Computed values

Crystal & Case & Method & Remark & Result \\
\hline
intermediate of the gas-phase ligand exchange Ni(Me-amd)2 + BH3 → NiH(Me-amd) + BH2N(C(CH3)(NCH3))(CH3) & singlet, with both the old and the new bonds; Me-amd: N,N'-dimethylacetamidinate & ωB97X-D3(BJ) & spin-contaminated & entropy at 298 K and 1 bar relative to the separated reactants -169.2 J/(mol K); Ni-B distance (additional bond between the two reactants) 2.17 Å; Ni-B Mayer bond order (additional bond between the two reactants) 0.32; Ni-H distance (additional bond between the two reactants) 2.07 Å; Ni-H Mayer bond order (additional bond between the two reactants) 0.12; total Hirshfeld charge on the first reactant's atoms 0.22 e \\
(Si, Sn):ZrO2, antipolar orthorhombic Pbca, Si/(all cations) = 6.25%, Sn/(all cations) = 6.25% & stress-free, Zr28Si2Sn2O64 SQS supercell, one configuration & r²SCAN+rVV10 & not checked against measurements & shortest edge of the pseudocubic cell 5.004 Å; middle edge of the pseudocubic cell 5.083 Å; longest edge of the pseudocubic cell 5.220 Å \\
GaAs & Be(Ga)–O(As), charge 0, C3v symmetry, atom: the defect's Be, with 3 As as neighbours & DFT (r2SCAN) & - & on-site force constant (stiffest axis, with all other atoms held) 9.74 eV/Å²; on-site force constant (middle axis, with all other atoms held) 9.74 eV/Å²; on-site force constant (softest axis, with all other atoms held) 2.86 eV/Å² \\
amorphous InGaZnO4 with 6.9 OH per nm² & surface Zn atom (bonded to 4 O; 2.6 Å below the adsorbate-free surface's top heavy atom) beside the adsorbed product of the step O-H* + O-AlCl2* → (O)2AlCl* + HCl (earlier: AlCl3 monomer binds at O-H and loses Cl as HCl), coverage 0.86 per nm² & HSE06 ΔSCF on r²SCAN+rVV10 geometries & its lab check passed, but had no case like this; one small patch, and a learned potential made the glass; the surface is metastable, as it has a lower form; the product may have lower forms & core-level Zn 2p3/2 binding-energy shift (relative to the substrate's own line) -0.04 eV \\
gaseous BPhCl2⁺ & doublet, cation of: dichloro(phenyl)borane & ωB97X-D3(BJ) & - & Hirshfeld charge on the B atom 0.18 e; Hirshfeld charge on the phenyl ligand 0.81 e; Hirshfeld charge on each Cl atom 0.00 e; Hirshfeld spin population on the B atom 0.00; Hirshfeld spin population on the phenyl ligand 1.01; Hirshfeld spin population on each Cl atom 0.00 \\
OH-terminated MgO(111) (initial bridging hydroxyl density 13.1 nm⁻²) with HCl adsorbed at a coverage of 4.4 nm⁻² & 0.92 nm² supercell & r²SCAN+rVV10 & a rebuilt layer, which a real surface needn't reach; from a provisional projection & mean H-O ICOHP (added H bonded to 1 O) -8.25 eV; mean H-O bond order ICOBI (added H bonded to 1 O) 0.66 \\
AlN(10-10) with one OH on each surface Al atom and one H on each surface N atom & surface O atom (bonded to 2 H and Al; donating an H bond to Cl, donating an H bond to O; level with the adsorbate-free surface's top heavy atom) beside intact adsorbed BCl3, surface coverage 1.08 nm⁻² & r²SCAN ΔSCF on r²SCAN+rVV10 geometries & its lab check passed, but had no case like this; the surface is metastable, as it has a lower form; a bond of the surface opens & core-level O 1s binding energy (from the vacuum level of the adsorbate-free surface, calibrated to one measured line) 538.71 eV \\
a-In-Ga-O (In:Ga = 2:1) containing an O_i defect & site whose relaxed q = 0 state is a peroxy group, bonds in Å: first O to Ga 1.92 and In 2.18, second O to In 2.15 and 2.26 & DD-PBE0 & a learned potential made the glass; not checked against measurements, and a related check on crystals missed; a single hole may be bound too weakly; one site in one model & effective correlation energy U -0.94 eV \\
wurtzite CdSe (P63mc) with In on 2.78% of the Cd sites (4.9×10²⁰ cm⁻³) & periodic array of neutral dopants, at the undoped r2SCAN+rVV10 lattice, no spin-orbit coupling & LAK on r²SCAN geometries & the same calculation in HSE06 missed its lab check & optical effective mass along c (undoped host with as many electrons in rigid bands) 0.317 m_e; optical effective mass perpendicular to c (undoped host with as many electrons in rigid bands) 0.349 m_e \\
interstitial oxygen close to the interface of a-HfO2 on 1L WS2 & 0.1 Å into the monolayer WS2 from interface 1, bonded to 1 S at charge 0, bonded to 1 H + 1 Hf at charge -2 & HISS & one site in one model; the defect moves or rebonds away from this site; the same calculation in HSE06 missed its lab check & effective correlation energy U (charge -1) -1.62 eV \\
β-Ga2O3 (C2/m) with Ta on 8.33% of the Ga sites (3.2×10²¹ cm⁻³) & periodic array of neutral dopants, site beside 6 O, at the undoped r2SCAN lattice, site symmetry m, no spin-orbit coupling & LAK on r²SCAN geometries & not checked against measurements; dopant states pin the Fermi level, so the carrier count is an estimate & share of the conduction band edge on Ta 16 %; spin splitting of the conduction band edge (minority minus majority) 0.184 eV \\
O vacancy with added 2 H near the interface of SiO2 on Si(001) (model 2) & in the amorphous SiO2, 0.2 Å away from interface 1 & DFT (r2SCAN) & one site in one model; not checked against measurements & binding energy (positive if bound) relative to 2 separate atoms of interstitial H 5.3 Å into the amorphous SiO2 (Fermi level at the VBM of Si) 3.45 eV; binding energy (positive if bound) relative to 2 separate atoms of interstitial H 5.3 Å into the amorphous SiO2 (Fermi level at mid-gap of Si) 4.21 eV; binding energy (positive if bound) relative to 2 separate atoms of interstitial H 5.3 Å into the amorphous SiO2 (Fermi level at the CBM of Si) 4.20 eV \\
a-InGaO (In:Ga = 3:1) & O atom (neighbours Ga at 1.88 Å (which has 3 O), In at 2.20 Å (6 O), In at 2.20 Å (5 O), In at 2.26 Å (6 O); 3.41 Å from the defect) at an O vacancy holding one H (charge -1; as H on metal; the missing O was bonded to 3 In and 1 Ga; nearest metals Ga at 1.7 Å, In at 1.9 Å, In at 2.4 Å, In at 2.5 Å and In at 3.6 Å) & DFT (r2SCAN) & such values missed their lab check; a learned potential made the glass; it may ionize in a larger cell; metals trap two of the electrons, and in HSE06 such forms are almost never as stable as charge +1 & quadrupole coupling C_Q of ¹⁷O -1.74 MHz; field-gradient asymmetry η 0.68 \\
α-cristobalite SiO2(101) with 4.9 Cl per nm² & etch step (*O)3SiCl + HF(g) → (*O)2SiClF + *OH (HF breaking the Si-O back bond), 1.63 nm² cell & r²SCAN+rVV10 & - & zero-point correction to the activation barrier (from the adsorbed state) -0.05 eV; zero-point correction to the transition-state energy (relative to the separated reactants) 0.01 eV; zero-point correction to the adsorption energy before reaction 0.06 eV; zero-point correction to the reaction energy (from the separated reactants to the product) 0.10 eV \\
a regular Si-Si bond near the interface of SiO2 on Si0.75Ge0.25(001) strained to Si & 1.6 Å into the Si0.75Ge0.25 from interface 1, total charge 0, reaction: Si-Si + H2S → Si-SH + H-Si & r²SCAN+rVV10 + transition-state theory with a kT/h prefactor & one path at one site in one model; an end point may not be fully relaxed; more than one step, with one saddle converged; the products have a lower arrangement; not checked against measurements & log10 of the zero-point-corrected reverse rate per second (at 125 °C) 0.7; log10 of the zero-point-corrected reverse rate per second (at 400 °C) 5.9 \\
fluorinated wurtzite-phase ZnO(10-10) carrying 11.9 F/nm² & reacted GaMe3 (split into C2H6Ga (on F and O) and CH3 (on Zn)), surface coverage 0.75 nm⁻² & r²SCAN on r²SCAN+rVV10 geometries & the surface is metastable, as it has a lower form; other products may be lower & shift of the vacuum level by the adsorbate (relative to the adsorbate-free surface) -0.71 eV \\
a-InZnO (In:Zn = 1:1) & H atom (neighbours Zn at 1.83 Å (which has 4 O), In at 1.95 Å (5 O), In at 2.00 Å (5 O); nearest O at 2.36 and 2.37 Å) at an O vacancy with one H 4.6 Å away (charge -1; as H on metal; the missing O was bonded to 3 In and 1 Zn; the metals nearest to the vacant site are In at 1.7 Å, In at 2.3 Å, In at 2.5 Å, In at 2.5 Å and Zn at 3.5 Å) & HSE06 on r²SCAN geometries & such values missed their lab check, which had only other elements; a learned potential made the glass; it may ionize in a larger cell; metals trap two of the electrons, and in HSE06 such forms are almost never as stable as charge +1 & quadrupole coupling C_Q of ²H -0.041 MHz; field-gradient asymmetry η 0.69 \\
amorphous In-Ga-Zn oxide (In:Ga:Zn = 1:4:1) & O atom (bonded to 1 In, 2 Ga and 1 Zn; 3.48 Å from the defect) at interstitial H (charge -1; as a hydroxyl; nearest metals Ga at 2.5 Å, Zn at 2.7 Å, In at 2.7 Å, Ga at 3.0 Å and In at 3.0 Å) & HSE06 on r²SCAN geometries & such values missed their lab check; a learned potential made the glass; it may ionize in a larger cell; metals trap two of the electrons, and in HSE06 such forms are almost never as stable as charge +1; includes a lasting rearrangement of the glass & quadrupole coupling C_Q of ¹⁷O 3.38 MHz \\
gaseous Rh(acac)(C2H4)2 & name: (acetylacetonato)bis(ethylene)rhodium & G0W0@ωB97X-D3(BJ)//ωB97X-D3(BJ) & not checked against measurements & binding energy of occupied level 1 (counted from the highest, with levels of like energy grouped) 7.5 eV; binding energy of occupied level 2 (counted from the highest, with levels of like energy grouped) 8.2 eV; binding energy of occupied level 3 (counted from the highest, with levels of like energy grouped) 8.3 eV; binding energy of occupied level 4 (counted from the highest, with levels of like energy grouped) 8.5 eV; binding energy of occupied level 5 (counted from the highest, with levels of like energy grouped) 8.9 eV; binding energy of occupied level 6 (counted from the highest, with levels of like energy grouped) 9.5 eV \\
aqueous cleavage of the Si-N bond of Si(OSi(OH)3)(OH)2-NHSiH3 (a cluster model of nitride with silica on it) by two HF & 1 M pre-complexed etchant, +3 explicit H2O, associative route & r²SCAN-D4/SMD//B3LYP-D4 & this method missed its lab check; ωB97M-V's Si-N barriers are far below those from measured etch rates & Gibbs energy barrier at 25 °C (largest rise from the reactants or any minimum reached first) 26.1 kJ/mol; log10 of the Eyring rate per bond in s⁻¹ (25 °C, 1 mol/L of preassociated etchant) 8.2 \\
the sublimation 1/2 In2(mmp)2(Me)4(s) → InC7H17O2(g) & molecular crystal, space group P21/c, 2 formula units per primitive cell & rev-vdW-DF2 & this method missed its lab check on differences between like compounds; probably too high, as the crystal has no thermal expansion or disorder & sublimation entropy at 298 K and 1 bar 221 J/(mol K) \\
reaction Ni(CH3CH(CH3)NC(CH3)NC(CH3)CH3)(iPr-amd)* → Ni(iPr-amd)* + CH3CH(CH3)NC(CH3)NC(CH3)CH3* on Al-terminated NiAl(100) & iPr-amd: N,N'-diisopropylacetamidinate & harmonic transition-state theory on rev-vdW-DF2 & this method missed its lab check on barriers; only an estimate, as no saddle converged & log10 of the forward rate constant in s⁻¹ (200 °C) 6.0; log10 of the forward rate constant in s⁻¹ (300 °C) 7.2; log10 of the forward rate constant in s⁻¹ (400 °C) 8.0; log10 of the backward rate constant in s⁻¹ (300 °C, per site at unit coverages) -4.8 \\
CdTe & I(Te), charge +1, atom: Te with 4 Cd at 2.79 to 2.86 Å, 4.7 Å from the defect & r²SCAN ΔSCF & such values missed their lab check, which had only other elements & core-level Te 3d binding-energy shift (relative to the perfect crystal) 0.31 eV; initial-state part of the Te 3d shift (relative to the perfect crystal) 0.30 eV; final-state (screening) part of the Te 3d shift (relative to the perfect crystal) 0.01 eV \\
clean monoclinic HfO2(-111) slab & F atom (bonded to Si; F-Si 1.58 Å) of intact adsorbed SiF4, surface coverage 0.76 nm⁻² & r²SCAN+rVV10 & at best metastable, as a reacted form is lower & height above the adsorbate-free surface's top heavy atom 2.8 Å \\